Relaxed structures from a DFT study of these cases:
- the reaction Zr(acnac)* + F* + Hacnac(g) → Zr(acnac)2* + HF(g) (acnac = 4-iminopent-2-en-2-olate) at a top Zr atom (originally bonded to 6 F) on β-ZrF4(100)
- the reaction Zr(acnac)2* + 2 F* → Zr vacancy + ZrF2(acnac)2(g) (acnac = 4-iminopent-2-en-2-olate) at a top Zr atom (originally bonded to 6 F) on β-ZrF4(100)
- the reaction Zr* + 4 F* → Zr vacancy + ZrF4(g) at a top Zr atom (originally bonded to 6 F) on β-ZrF4(100)
- the reaction Zr* + 4 F* + 2 Hacnac(g) → Zr vacancy + ZrF2(acnac)2(g) + 2 HF(g) (acnac = 4-iminopent-2-en-2-olate) at a top Zr atom (originally bonded to 6 F) on β-ZrF4(100)
- the etch reaction ZrF4(s) + 2 Hacnac(g) → ZrF2(acnac)2(g) + 2 HF(g) (acnac = 4-iminopent-2-en-2-olate) of bulk ZrF4 (C2/c)
- a top Zr atom (originally bonded to 6 F) carrying 1 acnac (the surface has 1 F fewer; acnac = 4-iminopent-2-en-2-olate) on β-ZrF4(100)
- a top Zr atom (originally bonded to 6 F) carrying 2 acnac (the surface has 2 F fewer; acnac = 4-iminopent-2-en-2-olate) on β-ZrF4(100)

They can include metastable forms and reference structures, such as a clean host or a free molecule. Learned potentials proposed many of the starting structures, and made any amorphous part.

A slab (C10F126H16N2O2Zr32), relaxed in r2SCAN+rVV10 with the first 54 atoms held:
188
Lattice="12.5928 0 0 3.1541 12.1914 0 0 0 32.5" pbc="T T F"
F 8.293 0.229 6.013
F 3.203 1.425 6
F 3.574 6.325 6.014
F 11.076 7.521 6
F 10.513 4.226 6.604
F 6.764 6.041 6.618
F 5.794 10.322 6.604
F 14.638 12.137 6.618
F 1.495 4.386 6.896
F 9.369 10.482 6.896
F 5.878 0.895 7.079
F 13.751 6.991 7.079
F 4.005 3.724 7.285
F 11.879 9.819 7.285
Zr 4.113 1.719 7.613
Zr 2.83 5.574 7.57
Zr 11.987 7.815 7.613
Zr 10.704 11.67 7.57
F 10.845 2.102 8.087
F 6.126 8.197 8.088
F 8.74 5.354 8.188
F 4.021 11.45 8.188
F 11.486 5.972 8.32
F 6.767 12.068 8.32
F 4.787 5.819 8.4
F 12.66 11.915 8.4
Zr 11.532 0.152 8.48
Zr 10.416 4.125 8.471
Zr 6.812 6.248 8.48
Zr 5.697 10.221 8.471
F 7.436 0.999 9.049
F 2.662 2.151 9
F 2.717 7.094 9.049
F 10.536 8.247 9.001
F 0.376 1.393 9.327
F 5.309 2.244 9.284
F 8.855 3.015 9.265
F 12.305 3.808 9.312
F 6.688 4.335 9.289
F 8.249 7.488 9.327
F 13.182 8.34 9.285
F 4.135 9.111 9.265
F 7.586 9.904 9.312
F 14.561 10.431 9.289
F 2.225 4.56 9.396
F 10.1 10.656 9.396
F 10.72 0.757 10.428
Zr 7.088 2.545 10.386
Zr 1.327 2.974 10.4
F 10.132 5.055 10.414
F 6.001 6.853 10.428
Zr 2.369 8.641 10.386
Zr 9.201 9.069 10.4
F 5.413 11.15 10.414
F 6.2 0.955 11.439
F 14.089 7.048 11.438
F 9.718 7.287 11.442
F 1.827 1.193 11.459
F 8.638 1.646 11.495
F 3.097 3.334 11.495
F 8.028 4.056 11.459
F 13.399 4.637 11.543
F 3.918 7.732 11.488
F 10.954 9.448 11.502
F 13.486 9.585 11.532
F 3.308 10.145 11.469
F 8.665 10.752 11.529
F 12.278 2.461 11.564
F 5.622 3.464 11.569
F 7.575 8.55 11.568
Zr 9.385 5.394 12.335
F 12.209 0.089 12.369
Zr 10.614 1.464 12.368
F 10.287 3.486 12.393
F 7.498 6.196 12.363
Zr 5.877 7.559 12.371
F 5.582 9.579 12.352
Zr 4.663 11.481 12.35
F 12.954 11.791 12.747
F 5.1 5.679 12.766
F 11.392 5.677 12.767
F 6.665 11.78 12.797
F 2.707 5.193 13.114
F 12.478 7.886 13.114
Zr 8.685 12.08 13.147
F 4.604 1.783 13.192
Zr 4.286 3.814 13.179
Zr 13.409 5.991 13.156
Zr 12.187 9.913 13.168
F 10.56 11.265 13.152
F 6.925 1.272 13.931
F 1.486 0.641 13.989
F 9.313 1.794 13.991
F 8.608 4.341 14.019
F 9.392 6.758 13.953
F 2.163 7.354 14.003
F 4.568 7.899 13.983
F 14.111 9.749 14.02
F 8.365 10.124 13.996
F 3.967 10.408 14.025
F 11.817 1.852 14.088
F 2.645 2.853 14.052
F 6.213 3.664 14.078
F 13.114 4.08 14.068
F 7.079 7.967 14.066
F 10.562 8.929 14.063
F 4.935 0.148 15.116
Zr 7.811 2.723 15.09
F 4.155 4.615 15.127
F 12.689 6.337 15.075
Zr 8.85 8.416 15.104
F 12.058 10.69 15.115
Zr 0.963 2.285 15.18
Zr 3.085 8.859 15.161
F 9.547 3.212 16.119
F 8.038 6.75 16.147
F 8.242 0.954 16.218
F 2.709 1.459 16.171
F 6.057 2.197 16.172
F 3.451 7.019 16.215
F 13.896 8.351 16.221
F 4.863 9.108 16.244
F 9.749 10.057 16.219
F 1.91 3.838 16.329
F 10.421 7.59 16.259
F 2.721 10.458 16.345
F 0.331 0.736 16.426
F 12.151 3.138 16.382
F 7.46 9.148 16.437
F 7.347 4.207 16.531
Zr 4.525 1.114 17.036
F 11.405 5.383 17.025
Zr 12.342 7.208 17.002
Zr 11.238 11.236 17.047
Zr 3.335 5.132 17.054
F 5.379 5.749 17.246
F 6.79 11.439 17.151
F 13.247 11.622 17.269
F 4.165 3.22 17.386
F 14.05 6.04 17.397
F 11.912 9.258 17.385
F 6.235 0.019 17.504
Zr 10.661 3.583 17.887
Zr 7.333 5.753 17.863
Zr 6.048 9.599 17.944
F 11.132 1.597 18.006
F 4.535 10.994 18.144
Zr 15.213 11.842 18.143
F 9.267 5.339 18.192
F 7.129 7.674 18.423
H 13.612 9.824 18.608
F 9.091 2.923 18.804
F 4.122 1.128 18.899
F 3.412 5.239 18.943
F 12.151 7.14 18.885
N 14.588 9.746 18.89
F 11.266 11.219 18.946
H 1.792 0.963 19.044
O 4.697 8.527 18.983
N 0.817 0.933 19.333
F 11.82 4.074 19.321
F 6.826 5.036 19.542
F 6.972 10.159 19.509
O 14.198 12.081 19.905
C 14.61 9.201 20.083
C 4.395 8.408 20.255
H 12.464 9.35 20.278
C 0.593 1.705 20.375
H 2.639 2.38 20.418
H 1.405 3.641 20.598
C 10.928 0.837 20.786
H 8.849 1.169 20.785
H 5.582 6.726 20.764
C 3.186 8.779 20.778
C 13.327 8.991 20.833
C 1.674 2.615 20.866
C 11.942 1.727 21.045
H 6.38 8.277 21.01
C 5.429 7.751 21.11
H 13.185 7.94 21.088
C 9.621 0.876 21.502
H 11.802 2.459 21.827
H 3.039 8.535 21.822
H 13.399 9.549 21.772
H 12.514 12.07 21.859
H 1.756 2.572 21.952
H 5.132 7.732 22.156
H 9.629 1.583 22.328

A slab (C10F126H16N2O2Zr32), relaxed in r2SCAN+rVV10 with the first 54 atoms held:
188
Lattice="12.5928 0 0 3.1541 12.1914 0 0 0 32.5" pbc="T T F"
F 8.293 0.229 6.013
F 3.203 1.425 6
F 3.574 6.325 6.014
F 11.076 7.521 6
F 10.513 4.226 6.604
F 6.764 6.041 6.618
F 5.794 10.322 6.604
F 14.638 12.137 6.618
F 1.495 4.386 6.896
F 9.369 10.482 6.896
F 5.878 0.895 7.079
F 13.751 6.991 7.079
F 4.005 3.724 7.285
F 11.879 9.819 7.285
Zr 4.113 1.719 7.613
Zr 2.83 5.574 7.57
Zr 11.987 7.815 7.613
Zr 10.704 11.67 7.57
F 10.845 2.102 8.087
F 6.126 8.197 8.088
F 8.74 5.354 8.188
F 4.021 11.45 8.188
F 11.486 5.972 8.32
F 6.767 12.068 8.32
F 4.787 5.819 8.4
F 12.66 11.915 8.4
Zr 11.532 0.152 8.48
Zr 10.416 4.125 8.471
Zr 6.812 6.248 8.48
Zr 5.697 10.221 8.471
F 7.436 0.999 9.049
F 2.662 2.151 9
F 2.717 7.094 9.049
F 10.536 8.247 9.001
F 0.376 1.393 9.327
F 5.309 2.244 9.284
F 8.855 3.015 9.265
F 12.305 3.808 9.312
F 6.688 4.335 9.289
F 8.249 7.488 9.327
F 13.182 8.34 9.285
F 4.135 9.111 9.265
F 7.586 9.904 9.312
F 14.561 10.431 9.289
F 2.225 4.56 9.396
F 10.1 10.656 9.396
F 10.72 0.757 10.428
Zr 7.088 2.545 10.386
Zr 1.327 2.974 10.4
F 10.132 5.055 10.414
F 6.001 6.853 10.428
Zr 2.369 8.641 10.386
Zr 9.201 9.069 10.4
F 5.413 11.15 10.414
F 1.831 1.196 11.446
F 6.209 0.961 11.456
F 8.641 1.646 11.49
F 3.099 3.342 11.491
F 8.029 4.057 11.452
F 14.094 7.052 11.454
F 9.706 7.29 11.45
F 3.923 7.736 11.484
F 10.971 9.432 11.489
F 3.311 10.149 11.463
F 8.666 10.748 11.524
F 12.275 2.465 11.561
F 5.622 3.47 11.565
F 13.406 4.64 11.553
F 7.561 8.56 11.562
F 13.506 9.579 11.559
Zr 9.383 5.391 12.342
Zr 4.661 11.487 12.344
F 12.21 0.1 12.362
Zr 10.607 1.466 12.365
F 10.288 3.49 12.403
F 7.498 6.2 12.357
Zr 5.883 7.56 12.37
F 5.571 9.584 12.386
F 12.966 11.784 12.748
F 5.107 5.678 12.773
F 11.395 5.692 12.769
F 6.667 11.779 12.767
F 2.708 5.201 13.13
F 12.497 7.891 13.146
F 10.562 11.259 13.106
F 4.604 1.78 13.184
Zr 4.288 3.81 13.174
Zr 13.41 5.993 13.172
Zr 12.183 9.914 13.169
Zr 8.677 12.069 13.153
F 1.5 0.655 13.957
F 6.905 1.213 14.002
F 9.283 1.78 13.977
F 2.638 2.862 14.034
F 8.574 4.328 14
F 9.385 6.737 13.967
F 2.169 7.359 14.038
F 4.556 7.893 13.971
F 10.554 8.915 14.039
F 8.375 10.124 14.002
F 3.914 10.437 14.028
F 11.796 1.868 14.081
F 6.21 3.625 14.076
F 13.086 4.081 14.064
F 7.084 7.967 14.073
F 14.107 9.76 14.103
F 4.844 0.14 15.101
Zr 7.802 2.708 15.108
F 4.176 4.609 15.122
F 12.714 6.333 15.112
Zr 8.86 8.406 15.12
F 12.03 10.718 15.086
Zr 0.951 2.289 15.157
Zr 3.122 8.861 15.162
F 9.589 3.254 16.037
F 4.993 9.225 16.079
F 2.645 1.511 16.179
F 6.028 2.18 16.193
F 8.039 6.762 16.18
F 3.518 7.053 16.226
F 10.456 7.544 16.241
F 9.796 10.013 16.201
F 0.257 0.666 16.281
F 8.269 0.978 16.268
F 1.911 3.91 16.275
F 13.947 8.376 16.285
F 12.219 3.123 16.457
F 7.374 4.189 16.541
F 7.511 9.185 16.46
F 2.92 10.35 16.6
Zr 4.475 1.08 17.029
Zr 3.357 5.135 17.041
Zr 12.364 7.229 17.034
Zr 11.256 11.229 17.048
F 11.49 5.36 17.145
F 6.545 11.476 17.093
F 5.398 5.678 17.231
F 13.299 11.516 17.19
F 4.109 3.188 17.398
F 14.099 6.091 17.435
F 11.899 9.258 17.4
F 9.341 12.131 17.404
F 10.949 1.561 17.81
Zr 10.593 3.564 17.869
Zr 7.333 5.734 17.893
Zr 6.023 9.574 17.913
Zr 15.187 11.881 18.12
F 9.289 5.372 18.189
H 0.761 2.273 18.373
F 7.049 7.641 18.43
F 4.634 8.337 18.511
H 2.662 9.125 18.648
F 8.951 2.959 18.688
N 0.808 1.368 18.83
F 4.265 1.056 18.909
F 3.422 5.22 18.935
F 12.157 7.176 18.917
O 4.603 10.968 18.88
F 11.308 11.376 18.932
N 14.762 9.898 19.088
F 7.289 10.073 19.253
F 11.732 3.769 19.394
F 6.852 5.029 19.576
O 11.113 0.128 19.865
H 1.7 3.551 19.906
C 1.42 1.421 19.971
H 2.256 7.479 19.968
C 14.232 9.535 20.231
C 4.749 11.174 20.211
C 1.98 2.692 20.511
H 3.069 2.62 20.559
C 1.564 0.227 20.746
C 14.342 8.114 20.695
H 4.353 9.145 20.75
C 13.587 11.801 20.846
H 13.351 7.704 20.887
H 8.961 1.102 21.045
H 6.015 9.652 21.03
C 4.974 9.977 21.077
C 13.57 10.453 21.081
H 1.615 2.848 21.529
H 2.304 8.084 21.636
C 9.696 0.6 21.679
H 1.767 0.325 21.804
H 13.041 10.071 21.943
H 10.385 1.368 22.036
H 4.744 10.222 22.112
H 9.19 0.131 22.52

A slab (C10F126H16N2O2Zr32), relaxed in r2SCAN+rVV10 with the first 54 atoms held:
188
Lattice="12.5928 0 0 3.1541 12.1914 0 0 0 32.5" pbc="T T F"
F 8.293 0.229 6.013
F 3.203 1.425 6
F 3.574 6.325 6.014
F 11.076 7.521 6
F 10.513 4.226 6.604
F 6.764 6.041 6.618
F 5.794 10.322 6.604
F 14.638 12.137 6.618
F 1.495 4.386 6.896
F 9.369 10.482 6.896
F 5.878 0.895 7.079
F 13.751 6.991 7.079
F 4.005 3.724 7.285
F 11.879 9.819 7.285
Zr 4.113 1.719 7.613
Zr 2.83 5.574 7.57
Zr 11.987 7.815 7.613
Zr 10.704 11.67 7.57
F 10.845 2.102 8.087
F 6.126 8.197 8.088
F 8.74 5.354 8.188
F 4.021 11.45 8.188
F 11.486 5.972 8.32
F 6.767 12.068 8.32
F 4.787 5.819 8.4
F 12.66 11.915 8.4
Zr 11.532 0.152 8.48
Zr 10.416 4.125 8.471
Zr 6.812 6.248 8.48
Zr 5.697 10.221 8.471
F 7.436 0.999 9.049
F 2.662 2.151 9
F 2.717 7.094 9.049
F 10.536 8.247 9.001
F 0.376 1.393 9.327
F 5.309 2.244 9.284
F 8.855 3.015 9.265
F 12.305 3.808 9.312
F 6.688 4.335 9.289
F 8.249 7.488 9.327
F 13.182 8.34 9.285
F 4.135 9.111 9.265
F 7.586 9.904 9.312
F 14.561 10.431 9.289
F 2.225 4.56 9.396
F 10.1 10.656 9.396
F 10.72 0.757 10.428
Zr 7.088 2.545 10.386
Zr 1.327 2.974 10.4
F 10.132 5.055 10.414
F 6.001 6.853 10.428
Zr 2.369 8.641 10.386
Zr 9.201 9.069 10.4
F 5.413 11.15 10.414
F 6.173 0.946 11.4
F 14.049 7.063 11.439
F 10.99 9.475 11.449
F 1.841 1.2 11.458
F 8.629 1.622 11.502
F 3.108 3.369 11.47
F 8.041 4.028 11.481
F 13.406 4.648 11.543
F 9.726 7.294 11.465
F 3.911 7.715 11.504
F 13.493 9.574 11.546
F 3.319 10.121 11.48
F 8.687 10.731 11.548
F 12.283 2.455 11.554
F 5.629 3.472 11.566
F 7.577 8.54 11.569
F 12.215 0.072 12.326
Zr 9.389 5.392 12.346
F 7.497 6.167 12.324
Zr 10.607 1.459 12.356
F 10.3 3.483 12.364
Zr 5.88 7.551 12.367
F 5.593 9.57 12.352
Zr 4.667 11.476 12.351
F 5.095 5.685 12.799
F 11.386 5.691 12.796
F 6.673 11.793 12.776
F 12.963 11.793 12.797
Zr 8.693 12.106 13.132
F 4.579 1.791 13.168
Zr 4.278 3.81 13.168
F 2.707 5.214 13.155
Zr 13.408 5.999 13.164
F 12.435 7.883 13.214
Zr 12.169 9.906 13.16
F 10.576 11.32 13.171
F 6.932 1.376 13.824
F 10.384 8.969 13.837
F 2.576 2.845 13.946
F 2.176 7.423 13.92
F 1.479 0.614 13.975
F 9.355 1.833 14.028
F 11.823 1.823 14.023
F 13.078 4.084 14.011
F 9.334 6.708 14.008
F 4.621 7.91 14.034
F 7.113 7.886 14.044
F 14.097 9.752 14.022
F 8.297 10.208 14.028
F 6.206 3.682 14.074
F 8.686 4.299 14.054
F 4.006 10.373 14.05
F 5.065 0.27 15.108
Zr 0.939 2.306 15.113
Zr 7.807 2.719 15.086
F 12.841 6.277 15.145
Zr 8.842 8.465 15.079
F 11.98 10.477 15.141
F 4.096 4.433 15.154
Zr 3.086 8.831 15.154
F 8.152 0.782 16.025
F 10.655 7.681 15.983
F 2.756 1.488 16.09
F 3.348 6.836 16.066
F 11.984 3.198 16.186
F 7.234 9.159 16.18
F 15.214 10.504 16.212
F 0.292 0.834 16.337
F 6.15 2.305 16.31
F 1.804 3.788 16.348
F 7.344 4.46 16.29
F 13.955 8.349 16.307
F 9.676 9.99 16.277
F 9.332 2.996 16.475
F 8.319 6.987 16.502
F 4.648 8.878 16.55
Zr 4.551 1.157 17.031
Zr 12.359 7.243 17.032
F 6.903 11.479 17.009
Zr 3.252 5.06 17.051
F 11.283 5.474 17.127
Zr 11.207 11.187 17.075
F 5.296 5.597 17.177
F 13.209 11.611 17.209
F 6.255 0.038 17.492
F 4.095 3.178 17.459
F 14.011 6.006 17.467
F 11.9 9.252 17.489
F 4.595 11.159 17.547
Zr 7.219 5.804 17.803
F 11.163 1.562 17.935
Zr 10.78 3.596 17.933
Zr 6.121 9.78 17.904
Zr 15.216 11.792 17.979
F 9.08 5.06 18.192
F 6.446 7.65 18.283
F 7.86 9.824 18.726
F 12.475 3.781 18.838
O 2.583 9.95 18.842
F 4.206 1.039 18.899
H 0.865 1.832 18.893
F 3.392 5.205 18.938
F 12.163 7.156 18.921
F 11.266 11.335 18.966
N 0.88 0.874 19.243
H 2.076 7.304 19.268
F 6.78 5.145 19.518
F 9.906 3.06 19.565
O 5.347 10.059 19.717
H 3.663 7.815 19.816
N 14.051 12.088 19.847
H 10.532 0.843 19.937
C 14.764 9.326 19.914
C 2.593 7.903 20.016
C 1.504 0.827 20.381
H 1.75 2.972 20.392
C 13.612 11.297 20.789
C 13.991 9.934 20.865
C 5.144 10.545 20.916
H 3.14 2.04 20.991
C 2.05 2.097 20.966
H 2.365 7.475 20.991
C 4.843 11.846 21.205
H 11.677 11.393 21.63
H 13.642 9.347 21.702
H 9.428 0.714 21.778
C 12.664 11.82 21.821
H 4.638 8.715 21.868
H 6.343 9.127 21.949
H 1.705 2.212 21.996
C 5.335 9.544 22.012
H 4.885 12.077 22.263
H 12.971 11.513 22.821
H 5.177 9.974 22.998

A slab (C10F126H16N2O2Zr32), relaxed in r2SCAN+rVV10 with the first 54 atoms held:
188
Lattice="12.5928 0 0 3.1541 12.1914 0 0 0 32.5" pbc="T T F"
F 8.293 0.229 6.013
F 3.203 1.425 6
F 3.574 6.325 6.014
F 11.076 7.521 6
F 10.513 4.226 6.604
F 6.764 6.041 6.618
F 5.794 10.322 6.604
F 14.638 12.137 6.618
F 1.495 4.386 6.896
F 9.369 10.482 6.896
F 5.878 0.895 7.079
F 13.751 6.991 7.079
F 4.005 3.724 7.285
F 11.879 9.819 7.285
Zr 4.113 1.719 7.613
Zr 2.83 5.574 7.57
Zr 11.987 7.815 7.613
Zr 10.704 11.67 7.57
F 10.845 2.102 8.087
F 6.126 8.197 8.088
F 8.74 5.354 8.188
F 4.021 11.45 8.188
F 11.486 5.972 8.32
F 6.767 12.068 8.32
F 4.787 5.819 8.4
F 12.66 11.915 8.4
Zr 11.532 0.152 8.48
Zr 10.416 4.125 8.471
Zr 6.812 6.248 8.48
Zr 5.697 10.221 8.471
F 7.436 0.999 9.049
F 2.662 2.151 9
F 2.717 7.094 9.049
F 10.536 8.247 9.001
F 0.376 1.393 9.327
F 5.309 2.244 9.284
F 8.855 3.015 9.265
F 12.305 3.808 9.312
F 6.688 4.335 9.289
F 8.249 7.488 9.327
F 13.182 8.34 9.285
F 4.135 9.111 9.265
F 7.586 9.904 9.312
F 14.561 10.431 9.289
F 2.225 4.56 9.396
F 10.1 10.656 9.396
F 10.72 0.757 10.428
Zr 7.088 2.545 10.386
Zr 1.327 2.974 10.4
F 10.132 5.055 10.414
F 6.001 6.853 10.428
Zr 2.369 8.641 10.386
Zr 9.201 9.069 10.4
F 5.413 11.15 10.414
F 6.207 0.958 11.447
F 14.105 7.046 11.444
F 9.708 7.285 11.443
F 1.83 1.193 11.458
F 8.639 1.647 11.495
F 3.09 3.334 11.501
F 8.024 4.059 11.459
F 13.398 4.644 11.543
F 3.926 7.74 11.479
F 10.955 9.426 11.508
F 13.495 9.586 11.547
F 3.311 10.15 11.46
F 8.664 10.748 11.528
F 12.28 2.465 11.562
F 5.615 3.467 11.557
F 7.564 8.556 11.563
Zr 9.384 5.393 12.336
Zr 4.663 11.485 12.348
F 12.214 0.098 12.359
Zr 10.612 1.466 12.368
F 10.285 3.486 12.384
F 7.5 6.201 12.371
Zr 5.881 7.56 12.371
F 5.576 9.587 12.389
F 12.964 11.787 12.747
F 5.101 5.677 12.758
F 11.39 5.669 12.771
F 6.67 11.78 12.79
F 2.705 5.188 13.124
F 12.476 7.877 13.093
F 10.56 11.252 13.112
F 4.615 1.785 13.187
Zr 4.292 3.811 13.178
Zr 13.406 5.986 13.157
Zr 12.183 9.913 13.167
Zr 8.688 12.08 13.156
F 1.493 0.634 13.993
F 6.933 1.243 13.967
F 9.315 1.805 13.99
F 8.615 4.357 14.017
F 9.405 6.775 13.958
F 2.151 7.341 14.027
F 4.551 7.886 13.957
F 8.402 10.105 14
F 3.885 10.425 14.011
F 11.824 1.858 14.079
F 2.654 2.838 14.067
F 6.231 3.658 14.053
F 13.121 4.081 14.072
F 7.082 7.967 14.077
F 10.62 8.924 14.145
F 14.061 9.729 14.085
F 4.9 0.142 15.103
Zr 7.817 2.738 15.108
F 4.17 4.607 15.122
F 12.64 6.335 15.083
Zr 8.857 8.402 15.128
F 12.028 10.806 15.087
Zr 0.964 2.278 15.185
Zr 3.105 8.852 15.16
F 6.022 2.216 16.142
F 9.574 3.267 16.105
F 4.908 9.212 16.096
F 2.663 1.437 16.217
F 8.039 6.741 16.167
F 3.514 7.029 16.208
F 9.745 10.029 16.245
F 8.266 1.024 16.252
F 1.903 3.834 16.317
F 10.407 7.55 16.335
F 13.963 8.293 16.258
F 0.257 0.712 16.385
F 12.123 3.153 16.371
F 7.342 4.206 16.539
F 7.457 9.136 16.452
F 15.242 10.375 16.469
Zr 4.518 1.123 17.049
Zr 3.344 5.132 17.046
Zr 12.368 7.226 16.995
Zr 11.239 11.256 17.009
F 11.482 5.402 17.239
F 5.39 5.726 17.236
F 11.987 9.288 17.234
F 6.85 11.441 17.203
F 13.257 11.726 17.262
F 6.264 0.04 17.421
F 4.135 3.22 17.389
F 14.07 6.028 17.362
Zr 10.68 3.55 17.919
Zr 7.313 5.752 17.893
Zr 6.02 9.579 17.919
F 4.53 10.988 17.989
Zr 15.151 11.83 18.137
F 9.227 5.217 18.21
F 11.569 1.707 18.273
F 7.175 7.672 18.468
F 9.127 2.657 18.619
F 4.699 8.342 18.574
H 14.153 9.282 18.828
F 4.343 1.146 18.934
F 3.418 5.266 18.929
F 12.4 7.356 18.899
O 11.179 11.059 18.938
N 14.82 9.951 19.201
H 10.299 8.62 19.334
F 11.462 4.061 19.58
F 6.814 5.005 19.554
F 6.812 10.122 19.569
O 0.449 0.113 19.833
N 10.454 0.184 19.974
C 11.311 10.351 20.049
H 10.846 1.092 20.211
C 10.293 9.272 20.21
C 2.791 9.527 20.309
H 9.298 9.722 20.277
H 14.131 7.782 20.41
H 3.276 7.475 20.457
C 2.486 8.149 20.802
C 4.117 11.587 20.787
H 2.869 0.287 20.919
C 12.215 10.677 21.003
C 13.011 11.885 21.007
H 10.481 8.666 21.094
C 3.725 10.293 21.054
C 2.021 0.083 21.579
H 1.651 1.048 21.933
H 2.472 8.115 21.891
H 4.192 9.801 21.895
H 12.154 10.127 21.935
C 9.9 0.41 22.331
H 10.576 1.264 22.303
H 5.513 11.672 22.419
H 8.901 0.754 22.606
H 13.382 11.912 23.112

A slab (C10F126H16N2O2Zr32), relaxed in r2SCAN+rVV10 with the first 54 atoms held:
188
Lattice="12.5928 0 0 3.1541 12.1914 0 0 0 32.5" pbc="T T F"
F 8.293 0.229 6.013
F 3.203 1.425 6
F 3.574 6.325 6.014
F 11.076 7.521 6
F 10.513 4.226 6.604
F 6.764 6.041 6.618
F 5.794 10.322 6.604
F 14.638 12.137 6.618
F 1.495 4.386 6.896
F 9.369 10.482 6.896
F 5.878 0.895 7.079
F 13.751 6.991 7.079
F 4.005 3.724 7.285
F 11.879 9.819 7.285
Zr 4.113 1.719 7.613
Zr 2.83 5.574 7.57
Zr 11.987 7.815 7.613
Zr 10.704 11.67 7.57
F 10.845 2.102 8.087
F 6.126 8.197 8.088
F 8.74 5.354 8.188
F 4.021 11.45 8.188
F 11.486 5.972 8.32
F 6.767 12.068 8.32
F 4.787 5.819 8.4
F 12.66 11.915 8.4
Zr 11.532 0.152 8.48
Zr 10.416 4.125 8.471
Zr 6.812 6.248 8.48
Zr 5.697 10.221 8.471
F 7.436 0.999 9.049
F 2.662 2.151 9
F 2.717 7.094 9.049
F 10.536 8.247 9.001
F 0.376 1.393 9.327
F 5.309 2.244 9.284
F 8.855 3.015 9.265
F 12.305 3.808 9.312
F 6.688 4.335 9.289
F 8.249 7.488 9.327
F 13.182 8.34 9.285
F 4.135 9.111 9.265
F 7.586 9.904 9.312
F 14.561 10.431 9.289
F 2.225 4.56 9.396
F 10.1 10.656 9.396
F 10.72 0.757 10.428
Zr 7.088 2.545 10.386
Zr 1.327 2.974 10.4
F 10.132 5.055 10.414
F 6.001 6.853 10.428
Zr 2.369 8.641 10.386
Zr 9.201 9.069 10.4
F 5.413 11.15 10.414
F 6.215 0.951 11.438
F 1.829 1.196 11.445
F 9.716 7.285 11.447
F 8.643 1.648 11.511
F 3.091 3.334 11.502
F 8.029 4.052 11.467
F 13.395 4.65 11.536
F 14.083 7.063 11.461
F 3.919 7.729 11.477
F 10.97 9.445 11.479
F 13.485 9.584 11.537
F 3.309 10.145 11.462
F 8.677 10.739 11.542
F 12.276 2.464 11.557
F 5.623 3.474 11.557
F 7.574 8.548 11.575
Zr 9.383 5.389 12.341
Zr 4.666 11.487 12.341
F 12.212 0.094 12.359
Zr 10.615 1.465 12.374
F 10.289 3.487 12.391
F 7.496 6.191 12.362
Zr 5.876 7.56 12.365
F 5.581 9.581 12.363
F 5.107 5.68 12.756
F 11.39 5.678 12.784
F 6.673 11.785 12.765
F 12.957 11.794 12.784
F 4.614 1.787 13.15
F 2.71 5.192 13.105
F 10.56 11.27 13.147
Zr 4.299 3.819 13.177
Zr 13.409 5.981 13.166
F 12.472 7.881 13.168
Zr 12.174 9.905 13.16
Zr 8.683 12.088 13.154
F 1.519 0.66 13.961
F 6.935 1.267 13.956
F 9.34 1.819 14.035
F 13.133 4.066 14.041
F 8.632 4.32 14.048
F 9.366 6.737 13.959
F 2.151 7.326 14.045
F 4.547 7.893 13.956
F 10.486 8.928 13.979
F 14.111 9.741 14.015
F 8.324 10.147 14.029
F 3.936 10.434 14.002
F 11.833 1.869 14.066
F 2.696 2.853 14.088
F 6.214 3.638 14.08
F 7.063 7.945 14.086
F 4.899 0.202 15.098
Zr 7.817 2.718 15.124
F 4.178 4.674 15.112
F 12.685 6.291 15.117
Zr 8.832 8.41 15.098
Zr 3.095 8.87 15.142
F 12.019 10.596 15.115
Zr 0.983 2.283 15.172
F 4.899 9.225 16.112
F 8.259 0.903 16.217
F 2.66 1.468 16.227
F 6.096 2.184 16.229
F 8.124 6.752 16.218
F 3.468 7.074 16.241
F 10.482 7.575 16.17
F 13.877 8.382 16.227
F 9.731 10.001 16.221
F 0.26 0.72 16.297
F 9.46 3.211 16.322
F 1.915 3.893 16.282
F 12.175 3.169 16.371
F 2.718 10.423 16.377
F 7.269 4.278 16.457
F 7.443 9.12 16.463
Zr 3.34 5.153 17.036
Zr 12.351 7.249 16.99
Zr 4.509 1.125 17.057
Zr 11.207 11.194 17.055
F 11.387 5.404 17.165
F 6.816 11.455 17.157
F 13.22 11.457 17.226
F 4.16 3.241 17.34
F 5.367 5.78 17.279
F 14.058 6.081 17.396
F 9.369 12.169 17.448
F 11.851 9.221 17.456
F 10.847 1.525 17.679
Zr 7.312 5.744 17.885
Zr 5.998 9.607 17.923
Zr 10.806 3.532 17.957
F 4.547 11.07 18.127
Zr 15.131 11.863 18.055
F 9.196 5.035 18.231
F 7.154 7.641 18.484
F 4.697 8.383 18.614
F 4.279 1.165 18.934
F 3.356 5.192 18.933
F 12.213 7.128 18.908
F 11.213 11.285 18.949
O 0.451 1.26 18.968
O 14.969 10.081 19.045
H 12.44 5.164 19.157
N 12.445 4.149 19.262
F 6.802 4.902 19.5
H 2.085 7.502 19.536
F 6.843 10.132 19.547
F 9.918 2.95 19.571
N 10.768 0.122 19.849
H 10.448 1.087 19.877
C 14.499 9.545 20.133
C 0.904 1.386 20.17
H 5.569 12.092 20.33
C 13.109 3.865 20.375
C 2.308 8.136 20.394
H 3.39 8.09 20.53
C 1.489 0.183 20.838
C 0.908 2.598 20.838
H 3.961 11.524 20.763
C 13.406 11.61 20.826
H 1.997 5.254 20.981
H 12.946 5.909 21.03
C 13.711 10.245 21.011
C 13.549 5.023 21.223
H 14.401 7.748 21.277
H 11.437 11.947 21.507
H 9.343 1.157 21.708
C 9.295 0.071 21.774
H 1.381 2.592 21.81
H 1.709 0.372 21.886
H 13.309 9.737 21.876
H 13.501 4.769 22.281
H 12.636 11.946 22.8
